A surface Rh atom (bonded to H and 9 Rh; level with the adsorbate-free surface's top heavy atom; one of 3 alike) beside reacted HBr (split into Br (on Rh) and H (on Rh)) on bare Rh(111) (coverage 1.01 per nm²) was studied in PBEsol ΔSCF on r2SCAN+rVV10 geometries (remark: other products may be lower), where its Rh 3d5/2 XPS peak position on a Fermi-referenced binding-energy scale calibrated with one measured line equals 306.79 eV and its ΔEB(Rh 3d5/2) relative to the substrate line equals -0.43 eV.